Calculated properties

formula, symmetry, system, theory, remark, γ_surf [J/m^2]
Co3PdNi2, P3m1, "(11-20) surface, 5.1 Å film", GGA-PBEsol, -, 2.41
Fe2Co3Ni4, "C2/m, no. 12", "(001) face, 10.5 Å film", SevenNet-l3i5 (machine-learned potential), -, 2.29
Hf4MnRh3, P4/mmm, "(110) surface, 11.4 Å film", r²SCAN, -, 1.92
ordered Sr0.8Ca0.2O, "I4/m, no. 87", "(110) face, 22.6 Å film", vdW-DF, doubtful: it includes the strain energy of another functional's geometry, 1.10
ScAgZn2, "Fm-3m, no. 225", "(110) face, 18.0 Å film", LDA, doubtful: it includes the strain energy of another functional's geometry, 1.58
GdPtSi, "I41md, no. 109", "(110) face, 5.8 Å film", SevenNet-0 (machine-learned potential), -, 1.08
Fe2Pd8Al, "C2/m, no. 12", "(100) face, 19.8 Å film", GAM, doubtful: it includes the strain energy of another functional's geometry, 1.59
Hf2Mo2C3, C2/m, "(001) surface, 10.4 Å film", GGA-PBEsol, -, 2.58
PdNi2P, "Cmcm, no. 63", "(001) face, 6.5 Å film", MACE-MPA-0 (machine-learned potential), -, 1.82
CaMgAuAl, "C2/m, no. 12", "(110) face, 8.1 Å film", HSE, doubtful: it includes the strain energy of another functional's geometry, 1.06
AgNiO2, C2/m, "(100) surface, 15.6 Å film", r²SCAN, "doubtful: the cells may be in different spin or electronic states, so their differences needn't come from the stated change", -0.18
BaPd2Al5, "Immm, no. 71", "(010) face, 11.0 Å film", r²SCAN, -, 1.17
SrRu2Ge2, "Fddd, no. 70", "(001) face, 9.7 Å film", PET-MAD-S 1.6 (machine-learned potential), -, 2.13
Ni3Sn, I4/mmm, "(100) surface, 3.8 Å film", HSE, doubtful: it includes the strain energy of another functional's geometry, 1.90
Nb4GeSe8, "F-43m, no. 216", "(001) face, 15.6 Å film", GGA-PBEsol, -, 0.37
Pd3Te2, "Cmcm, no. 63", "(100) face, 3.9 Å film", GGA-PBEsol, -, 0.49